{"compound": "amorphous HfO2 surface with 6.7 F atoms per nm²", "system": "reaction [C4H9S]* + Ru(tmm)(CO)3 → [C4H9S]Ru(tmm)(CO)2* + CO (Ru(tmm)(CO)3 = tricarbonyl(trimethylenemethane)ruthenium) at a full inhibitor layer of butanethiol (bound by BuSH + F* → C4H9S* + HF; 4.2 per nm²), less one molecule per cell,, 1.19 nm² supercell, gas pressure 10 Pa", "method": "transition-state theory on HSE06-D3(BJ)//r²SCAN+rVV10", "remark": "not checked against measurements; an unconfirmed saddle; one patch of a glass that a learned potential made; the slab has a lower form; with estimated vibrations", "log10 of the rate constant of the reaction from the adsorbed state in s⁻¹ (250 °C)": -6.4}
{"compound": "(101) surface of α-cristobalite SiO2 with 4.9 single Si-OH groups per nm²", "system": "reaction O-[C3H9Si]* + MoCl5 → O-MoCl4* + [C3H9Si]Cl at a full inhibitor layer of (dimethylamino)trimethylsilane (bound by SiMe3(NMe2) + H* → SiC3H9* + C2H7N; 2.5 per nm²), less one molecule per cell,, A = 1.63 nm² per cell", "method": "r²SCAN+rVV10", "remark": "not checked against measurements; an unconfirmed saddle", "transition-state energy (relative to the separated reactants) [eV]": 1.89, "activation barrier (from the adsorbed state) [eV]": 2.66}
{"compound": "amorphous Al2O3 with 7.2 OH per nm²", "system": "reaction O-H* + GaCl3 → O-GaCl2* + HCl, 1.11 nm² cell, gas at 10 Pa", "method": "transition-state theory on HSE06-D3(BJ)//r²SCAN+rVV10", "remark": "not checked against measurements; one patch of a glass that a learned potential made; other bonds change too; the slab has a lower form", "Arrhenius activation energy of desorption of the gaseous product (250 °C) [eV]": 0.29, "log10 of the rate constant of desorption of the gaseous product in s⁻¹ (250 °C)": 12.2}
{"compound": "clean Cu(111)", "system": "HfCl4 adsorbed on a full inhibitor layer of 1,3-diisopropylimidazol-2-ylidene (bound by IiPr → IiPr*; 1.3 per nm²), 1.48 nm² supercell, gas pressure 10 Pa", "method": "transition-state theory on optB88-vdW//r²SCAN+rVV10", "remark": "not checked against measurements; it binds more strongly between the inhibitors; rates may be too high at low temperature; with estimated vibrations", "log10 of the equilibrium fractional coverage by the intact molecule, ignoring reactions (250 °C)": -6.9}